DFT (PBEsol) run on a-SiO2 terminated by OH at an areal density of 4.1 nm⁻², band of the C-C stretch of CH3 bonded to C (mixed with the N-C stretch of CH3 bonded to N; the higher in wavenumber of 2 such; one mode per cell) at the reacting site before the step O-H* + O-Hf(NEtMe)3* → (O)2Hf(NEtMe)2* + HNEtMe (earlier: Hf(NEtMe)4 binds at O-H and loses NEtMe as HNEtMe), 1.5 nm² cell (remark: one small patch, and a learned potential made the glass) finished: avg. bond length (stretching bonds) = 1.515 angstrom